Q: What does PBEsol+SOC give for Al substituting for Cr in AlB2-type CrB2 (space group P6/mmm) (25% Al)?
A: The density of states within about 0.4 eV of the Fermi level is 0.497 states/eV per atom, the net spin moment of the cell is 3.563 μB, the largest spin moment on one atom is 1.225 μB and the largest orbital moment on one atom, in size is 0.018 μB.

Task: estimate the r2SCAN result for a Ti substitutional on Y in YTaN2 (space group Pnma) (1 in 8).
Answer: density of states within about 0.4 eV of the Fermi level 0.223 states/eV per atom